Calculations on the Si_C defect near the polar-face SiO<sub>2</sub>/4H-SiC interface (C-terminated (000-1) 4H-SiC/SiO<sub>2</sub> interface 2, site 0.4 Å from it on the 4H-SiC side, bonded to 4 Si) with HSE06 hybrid DFT (remark: one site in one model; one charge is only metastable; this method missed its lab check) yield an ε(0/-1) − E<sub>VBM</sub>, 4H-SiC of 4.70 eV, an ε(0/-1) relative to the conduction band minimum of 4H-SiC, measured downward of -1.56 eV, a 0/-1 CTL referenced to the VBM of amorphous SiO<sub>2</sub> of 7.05 eV and a trap depth below the conduction band of amorphous SiO<sub>2</sub>, 0/-1 transition of 0.42 eV.